[GLLB-SC] trigonal Pb₃HfZrTiO₉ (P3m1, #156): theoretical Eg = 4.62 eV
[DFT-PBEsol] tetragonal Sr₂RuSnO₆ (I4/m, #87), -0.8% biaxial strain in the (001) plane: relative change in the (001) interplanar spacing = 0.613 %
[DFT-PBE] CuMo3 (R-3m): heat of formation = 0.39 eV per atom
[DFT-PBEsol] CsCl-type MnNi, -1.2% biaxial strain in the (110) plane (remark: not the ground state): total magnetic moment per atom = 0.00 μ_B/atom